niobium phosphide (NbP) (I4_1md), free-standing (112) slab, 1.09 nm thick,, non-symmetric slab, 10 layers of atoms, niobium-terminated upper face decorated with ordered oxygen adatoms at an areal density of 3.4 nm⁻²; PBEsol on rescaled r2SCAN geometries (remark: not checked against measurements); adsorption energy per O atom (against ½ O2, negative if bound, without zero-point energy): -4.15 eV